First-principles data

Within r2SCAN, ZrNbC2 [R-3m, #166] is found to have a theoretical band gap of 0.0 eV.
TiSn3F12 [P-1, #2] was studied in r2SCAN, where its volume equals 15 Å³/atom.
Within r2SCAN, Be2P2O7 [Pnma, #62] is found to have a density of 2.63 g/cm³, an energy above competing phases of -5 meV/atom and a cohesive energy of 5.74 eV/atom.
Nb7Pd4Pt12Au4(001) [Cm, #8] (slab: large) was studied in the study of adsorption in BEEF-vdW (on RPBE's structures), where its spread of the adsorption energy of H over BEEF-vdW's ensemble equals 0.09 eV, its spread of the adsorption energy of OH over BEEF-vdW's ensemble equals 0.16 eV and its spread of the adsorption energy of H less that of OH over BEEF-vdW's ensemble equals 0.17 eV.
CuTe [P3m1, #156] was studied in r²SCAN+D4, where its shear modulus equals 10 GPa and its Young's modulus equals 29 GPa.
Within PBEsol, Zr3NiPt2In2Te [Imm2, #44] is found to have a shear modulus of 61 GPa and a Young's modulus of 160 GPa.
Within r2SCAN, BaCuInS3 [Cmcm, #63] is found to have a shear modulus of 26 GPa and a Young's modulus of 68 GPa.
LiLa2SbO6 [P21/c, #14] was studied in HSE06, where its theoretical band gap equals 6.1 eV.
calcium-ferrite-type CaGa2O4 [Pnma] was studied in r2SCAN, where its theoretical band gap equals 4.0 eV.
Within HSE06, LiCu4Mg9BeAl5Te20 [I-4, #82] is found to have a theoretical band gap of 2.7 eV.
Cu3TaTe4 [P3m1, #156] was studied in r²SCAN+rVV10, where its bulk modulus equals 42 GPa.
Rh2WO6 [I4/m, #87] was studied in r²SCAN, with faces that a learned potential relaxed and DFT didn't, where its formation energy of a 5 nm particle, from slabs that a learned potential relaxed and DFT didn't equals -1.324 eV per atom.